In₄P₂AsSb (Pm, No. 6)
functional: r²SCAN
min. optical phonon freq. at Γ (imag. as negative): 35.41 cm⁻¹